Computed values

When the reaction O-H* + HfI4 → O-HfI3* + HI on amorphous WO3 with 4.1 OH per nm² (a model of tungsten's native oxide) (1.46 nm² cell, gas at 10 Pa) is calculated with transition-state theory on HSE06-D3(BJ)//r²SCAN+rVV10 (remark: r2SCAN+rVV10 missed its lab check on sticking probabilities; one patch of a glass that a learned potential made), the log10 of the net rate per site in s⁻¹, ignoring competing reactions (150 °C) is 4.0, the log10 of the net rate per site in s⁻¹, ignoring competing reactions (250 °C) is 3.9, the log10 of the net rate per site in s⁻¹, ignoring competing reactions (350 °C) is 3.9 and the log10 of the net rate per site in s⁻¹, ignoring competing reactions (450 °C) is 3.9.
When Ru(CH3)Cl(CO)3* → RuCl(CO)3* + CH3* on Al-terminated RuAl(100) is calculated with rev-vdW-DF2 (remark: this method puts whole depositions too far uphill), the reaction energy (each species adsorbed separately) is -0.93 eV.
When an O atom (neighbours Zn at 1.93 Å (which has 4 O), In at 2.09 Å (4 O), In at 2.13 Å (5 O); 2.8 Å from the defect) at an O vacancy (charge +1; the missing O was bonded to 2 In and 1 Ga; nearest metals Ga at 2.0 Å, In at 2.3 Å, In at 2.6 Å, Zn at 2.8 Å and In at 3.1 Å) in InGaZnO4 (amorphous, quench rate = 270 K/ps) is calculated with HSE06 on r²SCAN geometries (remark: not checked against measurements; a learned potential made the glass; this form is never the stable one in HSE06), the isotropic ¹⁷O hyperfine coupling is -51.5 MHz, the principal ¹⁷O hyperfine value (smallest in size) is -43.4 MHz, the principal ¹⁷O hyperfine value (middle in size) is -44.0 MHz and the principal ¹⁷O hyperfine value (largest in size) is -67.1 MHz.
When the reaction N-H* + MoCl5 → N-MoCl4* + HCl at a full inhibitor layer of butanoic acid (bound by nPrCOOH + NH2* → C4H7O2* + NH3; 4.3 per nm²), less one molecule per cell, on a-Si3N4 with 4.3 NH2/nm² and 4.3 NH/nm² (at a gas pressure of 10 Pa, in a 1.16 nm² simulation cell) is calculated with transition-state theory on rev-vdW-DF2//r²SCAN+rVV10 (remark: not checked against measurements; from a constrained structure, not a true saddle; its edge-sharing tetrahedra may be unusually reactive; one patch of a glass that a learned potential made; the separated products may be too high; the slab has a lower form; the true top may be higher; with estimated vibrations), the log10 of the net rate per site in s⁻¹, ignoring competing reactions (250 °C) is -7.0, the log10 of the net rate per site in s⁻¹, ignoring competing reactions (400 °C) is -5.8 and the log10 of the net rate per site in s⁻¹, ignoring competing reactions (550 °C) is -5.0.
When O loss from CH3C(O)2CHC(CH3)O* to give acac* + O* on Ni(111) (acac: acetylacetonate) is calculated with r²SCAN+rVV10//rev-vdW-DF2 (remark: not checked against measurements), the reaction energy (each species adsorbed separately) is -0.80 eV.
When a N interstitial in Si-I (Q = 0, S = 1/2, point group ~Cs) is calculated with DD-PBE0 on HSE06 geometries, the net spin on all the N atoms is 0.02 electrons and the net spin on all the Si atoms is 0.98 electrons.
When B on C's site next to Mg on C's site in C in Fd-3m (in its lowest form at each charge) is calculated with DD-r²SCAN, the lowest principal value of the elastic dipole (positive if it expands the crystal) (charge +1, Fermi level at the valence band top) is 31.1 eV, the middle principal value of the elastic dipole (positive if it expands the crystal) (charge +1, Fermi level at the valence band top) is 31.1 eV and the highest principal value of the elastic dipole (positive if it expands the crystal) (charge +1, Fermi level at the valence band top) is 31.7 eV.
When cyclo[CH(SiI2)CHCHCHCH](ad) → C5H5(ad) + SiI2(ad) on MoSi2(112) (tetragonal, Si-terminated, C5H5 = cyclopentadienyl) is calculated with RPBE//rev-vdW-DF2 (remark: the surface itself rearranges), the activation barrier from the adsorbed reactant is 0.98 eV.
When wurtzite AlN with Be on 25% of the cation sites and Sn on 25% of the cation sites (stress-free, one quasi-random Al24Be12Sn12N48 cell) is calculated with r²SCAN+rVV10 (remark: not checked against measurements), the lattice constant a is 3.144 Å and the lattice constant c is 5.029 Å.
When an O atom (bonded to 1 Ga and 2 Zn; 2.65 Å from the defect) at interstitial H (charge -1; as H on metal; nearest metals Zn at 1.7 Å, Zn at 1.7 Å, Zn at 2.6 Å, Ga at 2.6 Å and Zn at 3.4 Å) in amorphous Ga-Zn oxide (Ga:Zn = 1:2) is calculated with DFT (r2SCAN) (remark: such values missed their lab check; a learned potential made the glass; usually not the lowest form at this charge), the quadrupole coupling C_Q of ¹⁷O is 5.15 MHz and the field-gradient asymmetry η is 0.26.
We ran optB88-vdW//rev-vdW-DF2 on the reaction of adsorbed Al(CH3) with adsorbed H to form adsorbed Al and adsorbed CH4 on Cu(111) (remark: this method puts whole depositions too far uphill) and found that its reaction energy (each species adsorbed separately) is 0.36 eV.
We ran DFT (PBEsol) on Mn_4 cluster on monolayer WS2 (lowest-energy isomer identified, without surface reaction) (remark: the same calculation in r2SCAN+rVV10 missed its lab check) and found that its binding energy per atom against isolated adatoms (positive if bound) is 1.12 eV, its energy to detach one atom as an isolated adatom is 1.47 eV and its binding energy per atom against free atoms (positive if bound) is 2.14 eV.
When an ordered monolayer of the aminosilane C15H35NOSi (O-H* + R-SiMe2(NMe2) → O-SiMe2R* + HNMe2, R = 11-hydroxyundecyl) on hydroxylated α-quartz SiO2(0001) (9.7 geminal silanols/nm²) (2-molecule cell, 3.25 molecules/nm²) is calculated with rev-vdW-DF2 (remark: this kind of calculation missed its lab check; such changes were mostly too negative), the change in work function on coating (the step in the vacuum level, with no band bending) is -0.93 eV.
When the gas-phase dissociative ionization e⁻ + AlMe(NMe3) → AlMe⁺ + NMe3 + 2 e⁻ is calculated with CCSD(T)//ωB97X-D3(BJ) (remark: not checked against measurements), the thermochemical threshold energy at 0 K is 8.44 eV.
We ran r²SCAN with HSE06 band edges + a hydrogenic model with r²SCAN's band mass on a P atom occupying a Ge lattice site in GeSi3 in P-4m2 (alloy with ordered site occupancies) (remark: this method missed its lab check) and found that its transition level above valence band (+1/0) is 0.90 eV and its transition level below conduction band (+1/0) is 0.03 eV.
We ran PBEsol + Boltzmann transport with a constant mean free path on CaZnPb in P6_3/mmc (geometry optimized at the r²SCAN level) (remark: the same calculation in r2SCAN missed its lab check; the mean Hall coefficient's sign depends on the scattering that is assumed; so anisotropic that a polycrystal's value can lie far from the mean) and found that its ordinary weak-field Hall coefficient at 295 K (negative if electron-like) (field along a) is -6.81 ×10⁻¹⁰ m³/C, its ordinary weak-field Hall coefficient at 295 K (negative if electron-like) (field along c) is -15.1 ×10⁻¹⁰ m³/C and its ordinary weak-field Hall coefficient at 295 K (negative if electron-like) (averaged over directions) is -9.58 ×10⁻¹⁰ m³/C.
When AlBrCl3* → AlCl3* + Br* on the Al-terminated Al3Ta(110) surface is calculated with harmonic transition-state theory on rev-vdW-DF2 (remark: this method missed its lab check on barriers), the log10 of the forward rate constant in s⁻¹ (200 °C) is 12.0, the log10 of the forward rate constant in s⁻¹ (300 °C) is 12.0, the log10 of the forward rate constant in s⁻¹ (400 °C) is 12.1 and the log10 of the backward rate constant in s⁻¹ (300 °C, per site at unit coverages) is 9.3.
We ran scalar-relativistic ωB97M-V on the Sb + Lu system (two neutral atoms in free space) (lowest-energy state found, classical scattering from the repulsive branch, as a function of c.m. collision energy) (remark: not checked against measurements) and found that its momentum-transfer cross section (at 100 eV) is 5.61 Å², its momentum-transfer cross section (at 300 eV) is 3.58 Å², its momentum-transfer cross section (at 1000 eV) is 2.03 Å² and its momentum-transfer cross section (at 3000 eV) is 1.14 Å².
We ran rev-vdW-DF2 on the surface reaction CH3I_ads → CH3_ads + I_ads on single-crystal Rh(111) (remark: not checked against measurements) and found that its reaction energy (each species adsorbed separately) is -1.40 eV.
We ran harmonic transition-state theory on r²SCAN+rVV10//rev-vdW-DF2 on H–H bond breaking (H2* → 2 H*) on Ru(0001) at an acac precoverage of 1.9 per nm² (1.59 nm² cell, acac: acetylacetonate) (remark: the same calculation in rev-vdW-DF2 missed its lab check on clean surfaces' barriers; an adsorbed state may be short-lived) and found that its log10 of the forward rate constant in s⁻¹ (200 °C) is 11.9, its log10 of the forward rate constant in s⁻¹ (300 °C) is 12.2 and its log10 of the forward rate constant in s⁻¹ (400 °C) is 12.4.
When the gas-phase dissociative ionization e⁻ + disilazane → SiH3NHSiH2 + H⁺ + 2 e⁻ is calculated with B2GP-PLYP-D3(BJ)//ωB97X-D3(BJ) (remark: not checked against measurements), the thermochemical threshold energy at 0 K is 17.36 eV.
We ran DFT (r2SCAN) on polar orthorhombic ZrO2 with Ti substituting for 6.25% of the cations (lattice-matched to the polar phase's (111) plane under 0% biaxial strain, own minimum-energy orientation, cation disorder from a single Zr30Ti2O64 SQS) (remark: not checked against measurements) and found that its computed band gap (counting any defect levels) is 3.44 eV.
When the reaction O-H* + MoO2Cl2 → O-MoO2Cl* + HCl (first ligand exchange) on hydroxylated hexagonal La2O3(0001), with 10.0 OH per nm² (1.20 nm² cell) is calculated with rev-vdW-DF2//r²SCAN+rVV10 (remark: not checked against measurements), the reaction energy (from the separated reactants to the separated products) is -1.26 eV, the reaction energy (from the separated reactants to the separated products, at the best site found) is -1.46 eV, the reaction energy (from the separated reactants to the adsorbed products, before desorption) is -1.54 eV and the desorption energy of the gaseous product is 0.29 eV.
When an isolated pair of neutral Ge and In atoms (lowest electronic state found, relative to the separate atoms) is calculated with scalar-relativistic MP2 (remark: not checked against measurements), the interaction energy (2.4 Å apart) is -2.009 eV.
When the gas-phase dissociative ionization e⁻ + MoMeCl5 → MoCl5⁺ + CH3 + 2 e⁻ is calculated with r²SCAN-D4//ωB97X-D3(BJ) (remark: not checked against measurements), the thermochemical threshold energy at 0 K is 9.32 eV.
We ran CCSD(T)//ωB97X-D3(BJ) on the gas-phase dissociation WH2Cl3 → WH2Cl2 + Cl (remark: not checked against measurements; a structure keeps a stray imaginary mode) and found that its bond dissociation energy at 0 K is 3.56 eV.
When one Cu atom on substrate-free monolayer 1H-MoSe2 with a Mo-centred vacancy complex that includes all six Se neighbours, three from each face (at the relaxed adatom position) is calculated with r²SCAN+rVV10 (remark: the spin state depends on the k-mesh), the Hirshfeld moment of Cu is 0.01 μB and the net spin moment is 1 μB.
We ran DFT (r2SCAN) on an isolated 1.24 nm thick (100) slab of CoSi2 in Fm-3m (9 atomic planes, Si termination on each side, ordered N adsorption on the top surface at 7.1 atoms nm⁻², [011] transport at 300 K, from projections onto atom-centered spheres) and found that its share of the ballistic conductance (on the adsorbed N) is 1.2 %, its share of the ballistic conductance (layer 1 from the top, Si) is 2.7 %, its share of the ballistic conductance (layer 2 from the top, Co) is 8.9 %, its share of the ballistic conductance (layer 3 from the top, Si) is 3.3 %, its share of the ballistic conductance (layer 4 from the top, Co) is 14.6 % and its share of the ballistic conductance (layer 5 from the top, Si) is 4.8 %.
We ran DFT (r2SCAN) on Cr on Ga's site in beta-Ga2O3 in C2/m (on the Ga site with 6 O neighbours at a mean 2.00 Å, net spin 1 μB at charge +2 and 2 μB at charge +1, in a metastable form at charge +2) (remark: may be a broken-symmetry spin state; one charge would lose its carrier to a band; such values missed their lab check) and found that its effective phonon energy (charge +2, along the +2/+1 configuration coordinate) is 33 meV, its relaxation energy (charge +1, from the geometry of charge +2) is 0.72 eV, its Huang Rhys factor (charge +1, from the geometry of charge +2) is 15, its effective phonon energy (charge +1, along the +2/+1 configuration coordinate) is 39 meV and its emission width at 0 K (electron capture at charge +2) is 0.49 eV.
We ran hybrid DFT (HSE06) on a carbon dangling bond (three silicon neighbors) with added fluorine near the interface between SiO2 and the polar faces of 4H-SiC (0.9 Å deep in 4H-SiC, interface 2, C-face (000-1) 4H-SiC/SiO2) (remark: one site in one model) and found that its net spin moment (charge state 0) is 0.00 μB, its length of the F atom's shortest bond, to C (charge state 0) is 1.425 Å and its intrinsic atomic orbital (IAO) charge of the F atom (charge state 0) is -0.30 e.
When the reaction O-H* + MoCl5 → O-MoCl4* + HCl at a full inhibitor layer of butyltrihydroxysilane (bound by Si(nBu)(OH)3 + OH* → SiC4H11O3* + H2O; 3.6 per nm²), less one molecule per cell, on amorphous Al2O3 with 7.2 OH per nm² (1.11 nm² cell) is calculated with r²SCAN+rVV10 (remark: an unconfirmed saddle; one patch of a glass that a learned potential made; the reference layer relaxed to a lower form; the slab has a lower form), the reacting H-Cl distance at the transition state is 1.50 Å, the reacting Mo-O distance at the transition state is 1.76 Å, the reacting O-H distance at the transition state is 1.28 Å and the reacting Mo-Cl distance at the transition state is 2.75 Å.
We ran HSE06 on r²SCAN geometries on the shifted (110) antiphase boundary in GaAs in F-43m (after in-plane rigid-body translation from the ideal structure, repeat period 30 Å) (remark: not checked against measurements) and found that its computed band gap without the fault is 1.353 eV.